| crystal | symmetry | functional | result |
|---|---|---|---|
| YCdF5 | C2/c, monoclinic | r2SCAN | heat of formation -3.6 eV per atom |
| Si: silicon with 3 B added and 1 Si removed, in charge state −1, structure 9d70fd | - | PBEsol | total energy change from the initial state 0.64 eV |
| D022 TaNi3 | I4/mmm | r2SCAN | heat of formation -0.3 eV per atom |
| KLi2Bi | Fm-3m | HSE06+D3 | atomic volume 22 Å³ per atom |